compound & symmetry & functional & computed least direct gap [eV] & computed band gap with spin-orbit coupling [eV] & computed least direct gap with spin-orbit coupling [eV] \\
\hline
C$_{19}$H$_{20}$INO$_{3}$ & #1 & HSE06 & 2.01 & 2.01 & 2.01 \\